First-principles data

| compound | space group | theory | electron λ_mfp (300 K, r2SCAN) [nm] |
|---|---|---|---|
| cubic CaIrAs | P213 | phonons alone in r2SCAN, at 300 K | 8.7 |
| TiNiP | Pnma | phonons alone in r2SCAN, at 300 K | 2.6 |